| compound | case | method | remark | result |
|---|---|---|---|---|
| clean TiN (100) facet | reaction [C4H9S]* + CCTBA → [C4H9S]Co2(CO)5(C6H10)* + CO (CCTBA = dicobalt hexacarbonyl tert-butylacetylene) at a full inhibitor layer of butanethiol (bound by BuSH → C4H9S* + ½ H2; 5.6 per nm²), 1.78 nm² supercell | optB88-vdW//r2SCAN+rVV10 | not checked against measurements; from a constrained structure, not a true saddle; the reference layer relaxed to a lower form | transition-state energy (relative to the separated reactants) 5.51 eV |
| a-HfO₂ with a surface OH coverage of 6.7 per nm² | reaction O-H* + ZnEt2 → O-ZnEt* + C2H6 (ZnEt2 = diethylzinc) at a full inhibitor layer of butanethiol (bound by BuSH + OH* → C4H9S* + H2O; 3.3 per nm²), less one molecule per cell,, 1.19 nm² supercell | rev-vdW-DF2//r2SCAN+rVV10 | not checked against measurements; one patch of a glass that a learned potential made | transition-state energy (relative to the separated reactants) 0.01 eV; activation barrier (from the adsorbed state) 0.56 eV; shift of the transition-state energy by the inhibitor (inhibited less uninhibited surface, each at its best site) 0.19 eV; reaction energy (from the separated reactants to the adsorbed products) -1.81 eV; reaction energy (from the separated reactants to the separated products) -1.47 eV |
| bare Ru(0001) | reaction Ru(EtCp)2 → C14H17Ru* + H* (by C-H scission; Ru(EtCp)2 = bis(ethylcyclopentadienyl)ruthenium) at a full inhibitor layer of phenylphosphonic acid (bound by PhPO3H2 → PC6H6O3* + ½ H2; 1.9 per nm²), less one molecule per cell,, 1.57 nm² cell | optB88-vdW//r2SCAN+rVV10 | not checked against measurements | transition-state energy (relative to the separated reactants) -1.15 eV; activation barrier (from the adsorbed state) 0.15 eV; shift of the transition-state energy by the inhibitor (inhibited less uninhibited surface, each at its best site) 0.53 eV; reaction energy (from the separated reactants to the adsorbed products) -1.86 eV |
| pristine Cu(111) | reaction [C2H3O2]* + CoCp(CO)2 → [C2H3O2]Co(C5H5)(CO)* + CO (CoCp(CO)2 = dicarbonyl(cyclopentadienyl)cobalt) at a full inhibitor layer of acetic acid (bound by AcOH → C2H3O2* + ½ H2; 6.7 per nm²), less one molecule per cell,, 1.48 nm² supercell | r2SCAN+rVV10 | not checked against measurements; its electronic state is in doubt | transition-state energy (relative to the separated reactants) 1.09 eV; activation barrier (from the adsorbed state) 1.79 eV |
| W(110), with half a layer of O in threefold hollows (2×1) | reaction [C6H5N]H* + Ru(EtCp)2 → [C6H5N]Ru(EtCp)* + EtCpH (Ru(EtCp)2 = bis(ethylcyclopentadienyl)ruthenium) at a full inhibitor layer of aniline (bound by aniline → C6H6N* + ½ H2; 3.5 per nm²), 1.70 nm² cell | r2SCAN+rVV10 | not checked against measurements; from a constrained structure, not a true saddle | transition-state energy (relative to the separated reactants) 5.15 eV; activation barrier (from the adsorbed state) 5.72 eV |
| bare Mo(110) | reaction MoO2Cl2 → MoOCl2* + O* at a full inhibitor layer of octylphosphonic acid (bound by OctPO3H2 → PC8H18O3* + ½ H2; 5.9 per nm²), 1.54 nm² cell | rev-vdW-DF2//r2SCAN+rVV10 | not checked against measurements; a structure isn't fully relaxed; from a constrained structure, not a true saddle; the inhibitors move aside, over an unknown barrier | transition-state energy (relative to the separated reactants) 3.78 eV; activation barrier (from the adsorbed state) 4.30 eV; shift of the transition-state energy by the inhibitor (inhibited less uninhibited surface, each at its best site) 8.42 eV |
| a-SiO₂ with a surface OH coverage of 4.1 per nm² | reaction O-[C3H9Si]* + SiH2I2 → O-SiH2I* + [C3H9Si]I at a full inhibitor layer of (dimethylamino)trimethylsilane (bound by SiMe3(NMe2) + H* → SiC3H9* + C2H7N; 2.8 per nm²), 1.45 nm² supercell | ωB97M-V//r2SCAN+rVV10 | not checked against measurements; one patch of a glass that a learned potential made; the slab has a lower form | transition-state energy (relative to the separated reactants) 1.77 eV; activation barrier (from the adsorbed state) 2.27 eV; reaction energy (from the separated reactants to the adsorbed products) -0.31 eV; reaction energy (from the separated reactants to the separated products) 0.15 eV |
| bare CoSi2(111), ending in a Si-Co-Si trilayer | reaction [C6H5N]H* + Hf(NMe2)4 → [C6H5N]Hf(NMe2)3* + HNMe2 (Hf(NMe2)4 = tetrakis(dimethylamido)hafnium) at a full inhibitor layer of aniline (bound by aniline → C6H6N* + H*; 3.6 per nm²), less one molecule per cell,, 1.10 nm² cell | r2SCAN+rVV10 | not checked against measurements; an unconfirmed saddle; the true top may be higher | transition-state energy (relative to the separated reactants) -0.45 eV; activation barrier (from the adsorbed state) 0.51 eV |
| amorphous Si3N4 with 4.3 NH2 and 4.3 NH per nm², carrying the product of N-H* + CoCp2 → N-Co(C5H5)* + CpH | reaction Co(C5H5)* + H2 → CoH(C5H5)* + H* (with that H on an atom that held the fragment), 1.16 nm² supercell | r2SCAN+rVV10 | not checked against measurements; its edge-sharing tetrahedra may be unusually reactive; one patch of a glass that a learned potential made; the precursor's own reaction is doubtful; the reference surface relaxed to a lower form; the slab has a lower form | transition-state energy (relative to the separated reactants) 0.38 eV; reaction energy (from the separated reactants to the adsorbed products, with the surface annealed) -0.64 eV |
| pristine cubic TaN(100), distorted | reaction [C2H3O2]* + Ta(NMe2)5 → NMe2* + [C2H3O2]Ta(NMe2)4* (Ta(NMe2)5 = pentakis(dimethylamido)tantalum) at a full inhibitor layer of acetic acid (bound by AcOH → C2H3O2* + ½ H2; 5.2 per nm²), 1.54 nm² supercell | r2SCAN+rVV10 | not checked against measurements; a structure isn't fully relaxed; from a constrained structure, not a true saddle; the ideal slab's distortion is peculiar to this cell | transition-state energy (relative to the separated reactants) 3.43 eV |
| wurtzite CoO(0001) with 5.7 bridging OH per nm² (a model of cobalt's native oxide) | reaction C2H5O* + H2 → EtOH + H* at a full inhibitor layer of ethanol (bound by EtOH + OH* → C2H5O* + H2O; 5.7 per nm²), 1.40 nm² cell | r2SCAN+rVV10 | this method missed its lab check on layers' densities and losses; the reference surface relaxed to a lower form | transition-state energy (relative to the separated reactants) 0.54 eV; reaction energy (from the separated reactants to the adsorbed products) 0.26 eV; reaction energy (from the separated reactants to the separated products) 1.23 eV; reaction energy (from the separated reactants to the separated products, with the surface annealed) 1.10 eV; desorption energy of the gaseous product 0.97 eV |